Calculated properties

Compound, Symmetry, Theory, Remark, Mixing enthalpy with respect to P63/mmc Hg2NCl and P63/mmc Hg2NI [meV per atom]
ordered Hg2NI0.25Cl0.75, No. 164, HSE06, doubtful: the cell and its end members may not have kept one structure, 4.304
ordered Hg2NI0.75Cl0.25, No. 164, SOGGA, doubtful: the cell and its end members may not have kept one structure, 0.365